Calculated properties

TiSi$_2$ in Fddd, sulfur displaced off-center from the titanium lattice site, with a the shortest axis and c the longest | RPBE (remark: not checked against measurements; a lower pair with a displaced host atom isn't counted; only metastable, as the same atoms are lower as a pair) | formation energy relative to the most stable S site in the extreme Si-rich limit, where a native defect has zero formation energy 0.00 eV | relative formation energy of S (most stable site = 0) at chemical potentials midway between the two limits 2.35 eV